DFT results

Compound; Method; Remark; Ead, free-atom reference (negative for exothermic adsorption) [eV]
single Mo adatom on Mo(110) with 1.5% in-plane biaxial compression; r2SCAN+rVV10; this method missed its lab check on metal adatoms; -4.782
Ru monomer on Ru(10-10); r2SCAN+rVV10; "this method missed its lab check on metal adatoms; functionals disagree on its spin; the slab's magnetism may be an artefact"; -5.788
Ir/Pt(2 ML)/Ir(111) with the overlayer pseudomorphic, single adatom; r2SCAN+rVV10; "this method missed its lab check on metal adatoms; functionals disagree on its spin; the added element's arrangement is assumed"; -4.444
K adatom on Cu(100); r2SCAN+rVV10; this method missed its lab check on metal adatoms; -2.316
individual Rh ad-atom on Rh(111) whose topmost layer has one in four atoms replaced by Au; RPBE; "the same calculation in r2SCAN+rVV10 missed its lab check on metal adatoms; functionals disagree on its spin; the added element's arrangement is assumed"; -3.652
adsorbed Cl monomer on graphene; r2SCAN+rVV10; not checked against measurements; -0.870
Cu adatom on Ta(110); GGA-PBEsol; the same calculation in r2SCAN+rVV10 missed its lab check on metal adatoms; -4.018
a single Cu adatom on Co(0001) with Ru in a quarter of its top layer; RPBE; "the same calculation in r2SCAN+rVV10 missed its lab check on metal adatoms; the added element's arrangement is assumed"; -2.596
a single Cu adatom on one layer of pseudomorphic Ta on W(110); RPBE; "the same calculation in r2SCAN+rVV10 missed its lab check on metal adatoms; the added element's arrangement is assumed"; -3.170
lone molybdenum adatom on monolayer MoS2; HSE06+D3(BJ)//r2SCAN+rVV10; "the same calculation in r2SCAN+rVV10 missed its lab check on metal adatoms; functionals disagree on its spin"; -1.384
a single Ni adatom on Ni(111) under 1.5% of biaxial compression; r2SCAN+rVV10; this method missed its lab check on metal adatoms; -3.593
individual Mn atom on an uncovered TiN(100) substrate; r2SCAN+rVV10; "this method missed its lab check on metal adatoms; the program warned about an electronic state"; -1.601
isolated Rh atom on pristine W2N(001) (tetragonal, prototype β-Mo2N); r2SCAN+rVV10; "this method missed its lab check on metal adatoms; the slab's magnetism may be an artefact; the surface is metastable, as it has a lower form"; -5.700
Pt monomer on Pt(110); GGA-PBEsol; the same calculation in r2SCAN+rVV10 missed its lab check on metal adatoms; -6.182